DFT results

compound	space group	case	method	remark	result	expt.
Zr2Fe3Ni	P1	(10-1) surface	DFT-r2SCAN	-	surface energy σ 2.3 J/m^2	-
LiCo3Al4	Im-3m	-	DFT-r2SCAN	the magnetic order is undecided	magnetic moment per atom 0.0 μ_B/atom	-
KNaPbPt2Ir4B7N7Te12	P3	-	DFT-HSE06	-	theoretical direct band gap 0.38 eV	-
TaSbO4	Cc	-	DFT-r2SCAN	-	mass density 7.41 g cm⁻³; energy above the lowest-energy combination of other phases 5 meV/atom; cohesive energy per atom 6.03 eV atom⁻¹	TaSbO4 (stibiotantalite, Pna21): density 7.53 g/cm³ (calculated from X-ray cell)
SrPdF6	R-3	-	DFT-r2SCAN	-	mass density 4.22 g cm⁻³; energy above the lowest-energy combination of other phases 38 meV/atom; cohesive energy per atom 3.92 eV atom⁻¹	-
SnTa4O11 (11-23) surface	P6322	-	DFT-r2SCAN	-	surface energy σ 1.1 J/m^2	-
Mg3Zn15Ge2F40	P-1	-	DFT-HSE06	-	bandgap calculated with spin–orbit coupling (SOC) 4.44 eV; mass density 4.52 g cm⁻³; energy above the lowest-energy combination of other phases 38 meV/atom	-
Li3Ba3Lu2ScO9	C2221	-	r²SCAN+rVV10	-	modulus of rigidity (G) 64 GPa; elastic modulus 162 GPa	-
InAl2Sb3 (010) surface	Cc	-	r²SCAN+rVV10	-	ionization energy 5.0 eV	-
Y3TaPd12	P4/mmm	point defect He_i	DFT-r2SCAN	-	He-induced change in net cell magnetic moment (one atom added) 0.00 μ_B	-
K2TaNbO6	P4/mmm	(101) surface	DFT-r2SCAN	-	surface energy σ 1.2 J/m^2	-
Li2MgNiAs2	I-42d	-	r²SCAN+rVV10	-	modulus of rigidity (G) 33 GPa; elastic modulus 83 GPa	-
Zr2Pt2N (01-12) surface	P-3m1	-	DFT-r2SCAN	-	workfunction 4.0 eV	-
Sr6Pb12(OH)4S15Br2	C2/m	-	vdW-DF3-opt2	-	exfoliation energy 22.2 meV Å⁻²; IP of the freestanding monolayer 3.78 eV; net sheet magnetisation of a free-standing layer 0 μB per nm²; theoretical Eg(monolayer) − Eg(bulk) 0.04 eV; vacuum level difference across the freestanding monolayer 0.00 eV	-
Zr3Ti4N8	R-3m	interstitial He	DFT-r2SCAN	in a cell of 15 atoms	Eb of one added He atom -0.82 eV; lattice volume expansion due to a single helium interstitial 1.7 Å^3	-
HgZnBe2Te4	I-4	-	r²SCAN+rVV10	-	K0 54 GPa	-
PdAuBi3	Pm	-	r²SCAN+rVV10	-	theoretical energy band gap 0.0 eV	-
LaO(O2)	Cmcm	(010) surface plane	DFT-r2SCAN	-	ionization energy 5.4 eV	-
GaSi23 (100) surface	Pm-3n	-	DFT-r2SCAN	-	surface energy σ 1.1 J/m^2	-
Cd15PdTe15	Pc	(11-1) surface	DFT-r2SCAN	perhaps lowered by a distortion	surface energy σ 0.3 J/m^2	-
TlCu2Se2 (105) surface	I4/mmm	-	DFT-r2SCAN	-	workfunction 4.7 eV	-
ZrCu5	F-43m	-	DFT-r2SCAN	-	magnetic moment per atom 0.0 μ_B/atom	-
Cs2Rb6K6Si4Te3F24	R-3m	-	DFT-r2SCAN	-	atomic volume 23 A^3/atom	-
Cs2UO4	I4/mmm	-	r²SCAN+rVV10, from the elastic constants	-	polycrystalline longitudinal sound velocity 3.69 km/s; polycrystalline transverse sound velocity 1.96 km/s; elastic Debye temperature 224 K	-
Cs4NaSnWO3F9	Pm	-	DFT-r2SCAN	-	stabilization energy due to electron self-trapping 1.74 eV; self-trapped electron level depth 3.79 eV; electron self-trapping energy at a metal or metalloid site 1.74 eV	-
Li3B8N8	C2/m	-	r²SCAN+rVV10	-	magnetic moment per atom 0.0 μ_B/atom	-
KPbCl3	Pnma	-	DFT-HSE06	-	theoretical direct band gap 3.63 eV	-
Re7CN2	P-6m2	-	DFT-r2SCAN	-	E_f -0.1 eV atom⁻¹	-
Na16Hg3Te8	P4/mmm	-	r²SCAN+rVV10	-	mass density 4.15 g cm⁻³; cohesive energy per atom 2.44 eV atom⁻¹	-
Na2SrBr4	Pbam	-	DFT-r2SCAN	-	E_f -2.0 eV atom⁻¹	-
Fe3Cd2B (210) surface	P4132	-	DFT-r2SCAN	-	workfunction 4.0 eV	-
Zn2SiO4 phase III	-	point defect Au_i	r²SCAN, against HSE06's band edges	-	donor ionization energy 1.01 eV; distance of the deepest charge transition level from the closer band edge 1.01 eV; acceptor ionisation energy (EA − EV) 3.70 eV	-